First-principles data

Within hybrid DFT (HSE06), triclinic ordered CoSeBr0.25Cl0.75 (P1, #1) (remark: doubtful: it includes the strain energy of another functional's geometry) is found to have an enthalpy of mixing ΔH_mix from the C2/m end members CoSeBr and CoSeCl of 0.927 meV/atom. triclinic ordered CoSeBr0.5Cl0.5 (P-1, #2) was studied in hybrid DFT (HSE06) (remark: doubtful: it includes the strain energy of another functional's geometry), where its enthalpy of mixing ΔH_mix from the C2/m end members CoSeBr and CoSeCl equals 0.428 meV/atom.